monoclinic Sc6Sb5Te [C2/m, monoclinic]; r2SCAN meta-GGA; bulk modulus B 70 GPa
Co47NiGa16 [Fmm2]; r2SCAN meta-GGA; highest magnetic moment on any atom 1.84 Bohr magnetons; magnetisation μ_0M 1.22 T; magnitude of the spin polarization at the Fermi level 61 %; FM stabilisation energy against the most favourable competing order 13 meV per magnetic atom
monoclinic Ba2Cu5Si4 [C2/m, monoclinic]; r2SCAN meta-GGA; formation energy from the elements -0.3 eV per atom
tetragonal HfRhCu2 [P4/mmm, tetragonal]; r2SCAN meta-GGA; average volume per atom 14 Å^3/atom
scheelite CaWO4, (112) surface plane, on: cation; r2SCAN meta-GGA; energy of adsorption of CO at a metal or metalloid ion site -0.38 eV; energy of adsorption of H2O at a metal or metalloid ion site -1.24 eV; ΔΔE_ads(CO − H2O) at a metal/metalloid ion site 0.86 eV
orthorhombic ZnMo2Re2S8 [Imm2, orthorhombic]; r²SCAN+rVV10; net magnetic moment μ 0.0 μ_B/atom
orthorhombic TiTa2C3 [Immm, orthorhombic]; r2SCAN meta-GGA; net magnetic moment μ 0.0 μ_B/atom
Heusler MgNi2Sb, (331) surface plane, nonmagnetic calculation; r²SCAN+rVV10 (remark: perhaps lowered by a distortion); surface energy σ 1.1 J/m²
monoclinic CuHgInTe3 [Cm, monoclinic]; r2SCAN meta-GGA; ρ_calc 6.59 g cm⁻³; formation energy ΔE_cp relative to the most competing phases 4 meV per atom; cohesive energy E_c 2.57 eV per atom
Ca3Sn2O7 [Cmc21], neutral O vacancy; r²SCAN0; total magnetic moment change ΔM upon vacancy formation 0.00 Bohr magnetons
HfSi2O6 [C2/c]; DD-r²SCANH with spin-orbit coupling; difference between the lowest direct and fundamental band gaps (E_dir − E_g) in DD-r2SCANH 0.10 eV
cubic antiperovskite Ca3BiN; r²SCAN+rVV10; net magnetic moment μ 0.0 μ_B/atom
rhombohedral MgZn3Sb3 [R-3, rhombohedral]; r²SCAN+rVV10; average volume per atom 24 Å^3/atom
trigonal Mg2Ga2Se2S3 [P-3m1, trigonal]; r²SCAN+rVV10; elastic shear modulus 25 GPa; modulus of elasticity in tension 62 GPa
monoclinic Pd5B [P2_1/c, monoclinic]; r2SCAN meta-GGA; ρ_calc 10.86 g cm⁻³; formation energy ΔE_cp relative to the most competing phases -3 meV per atom; cohesive energy E_c 4.68 eV per atom; Fermi-level density of states 0.31 per eV per atom
ScCd2 [P6/mmm]; r2SCAN meta-GGA; Raman shift of the strongest line above 50 cm⁻¹ 166 cm^-1; frequency of the highest optical mode at q = 0 neglecting LO–TO splitting 166 cm^-1
hexagonal ZnTe [P6_422, hexagonal], gold dopant on a zinc site; the study of a defect (r²SCAN+rVV10, against HSE06's band edges); defect formation enthalpy at mid-gap E_F under the growth conditions most favourable to the defect 0.29 eV
rhombohedral Sc3InO6 [R-3, rhombohedral]; r²SCAN+rVV10; bulk modulus B 181 GPa
tetragonal Ga2GeSe [I-42d, tetragonal], (110) surface plane; r2SCAN meta-GGA; ionization energy 5.1 eV
orthorhombic Sm3Ru [Pnma, orthorhombic]; r2SCAN meta-GGA; average volume per atom 28 Å^3/atom
eta′-Cu6Sn5; r²SCAN+rVV10; net magnetic moment μ 0.0 μ_B/atom
KCrV2O7 [P2/c]; r²SCAN+U; formation energy from the elements -2.4 eV per atom
orthorhombic NaLi2In6 [Immm, orthorhombic]; r2SCAN meta-GGA; elastic shear modulus 20 GPa; modulus of elasticity in tension 50 GPa
monoclinic ordered AgInSe0.5S1.5 [C2, monoclinic]; r²SCAN+rVV10; formation energy from the elements -0.5 eV per atom